First-principles data

Crystal & Space group & Case & Theory & Remark & Result \\
\hline
Mg2Mn2SeTe3 & P-4m2 & - & HSE06 & not the ground state & calculated band gap 2.19 eV \\
FeRh3Al2 & No. 123 & uniaxially strained by +1.5% along [100] & PBEsol+SOC & - & DOS within ~0.2 eV of EF 0.552 states/eV per atom; maximum spin magnetic moment on a single atom 3.138 μ_B; highest atom-resolved orbital moment mL in absolute value 0.066 μ_B \\
InGa2AlSb3As & No. 1 & - & r2SCAN & - & V/N 28.8 Å^3/atom \\
Au2Ni2AsP & No. 99 & - & PET-OMat-S (machine-learned potential) & - & V/N 15.4 Å^3/atom \\
TiMoP & No. 59 & - & PBEsol & without LO-TO splitting & highest-frequency Γ mode without LO–TO splitting 399 1/cm \\
Cd3In2GaP3Se3 & No. 8 & pressure: 3 GPa & PBEsol & - & frequency of the lowest Γ-point optical mode (negative values denote imaginary frequencies) 37.71 1/cm \\
ZrMoN & No. 157 & - & HSE06 & - & DOS within ~0.2 eV of EF 0.275 states/eV per atom \\
La3Y2LuSb3P3 & No. 8 & - & MACE-MPA-0 (machine-learned potential) & - & Hill shear modulus 39.65 GPa; polycrystalline Young's modulus (Hill) 98.95 GPa; Poisson's ratio νH in the Hill approximation 0.248; polycrystalline longitudinal elastic wave velocity vl 4.437 km s⁻¹; vt (polycrystal) 2.569 km s⁻¹; Debye temperature (elastic) 278.6 K \\
cubic gallium mononitride & - & under uniaxial strain of +3% in the [111] direction, other dimensions fixed & Tersoff (force field) & - & strain-induced change in total energy 11.72 meV atom⁻¹; uniaxial stress σ (positive in tension) 10.80 GPa \\
Ca2Ag3 & No. 71 & - & r2SCAN & - & V/N 24.2 Å^3/atom \\
RbLi2BiBr6 & R-3 & - & PBEsol & - & static relative permittivity 8.9 \\
VSb4 & No. 15 & - & rMS-RPBEl & - & net magnetization 0.29 μB per atom \\